When a Hf-on-In substitution next to a Zn-on-In substitution in bixbyite In<sub>2</sub>O<sub>3</sub> (Ia-3, No. 206) (charge +1, spin 1/2, on the In site with 6 O at a mean 2.19 Å and the In site with 6 O at a mean 2.19 Å, about C1 symmetry, nucleus: In with 6 O at 2.12 to 2.43 Å, 2.43 Å from the atom with the most spin) is calculated with DFT-HSE06 (remark: a lower, rearranged state exists; the isotropic part lacks core polarization), the indium-115 isotropic HFC constant is -182 MHz and the b(¹¹⁵In) (A∥ = a + 2b) is 1.90 MHz.